{"formula": "CsKBr₂", "sg": "P3̄m1, trigonal", "xc": "LDA (VWN)", "m_h* (harmonic average over directions) [m0]": 1.340}
{"formula": "YTeI", "case": "sheet, on the lattice of BiTeI", "xc": "GGA-PBEsol", "m_h* (harmonic average over directions) [m0]": 0.525}